{"formula": "(10-10) Al3Cu2Eu surface", "sg": "P6/mmm, No. 191", "xc": "PET-MAD", "non-dissociative N2 adsorption energy for structures optimised and evaluated with a machine-learning interatomic potential [eV]": -0.17}